When the second transition state in the aqueous cleavage of the Hf-O bond of Hf(OH)3-OAl(OH)2(H2O) (a cluster model of doped or mixed HfO2) by HF (3 further explicit waters, etchant at 1 mol/L, a path on which the metal first binds the new group; at this point: Hf-O breaks) is calculated with B3LYP-D4/C-PCM, the Hf-O distance (bond to the leaving group) is 2.963 Å and the magnitude of the imaginary frequency is 97 cm-1.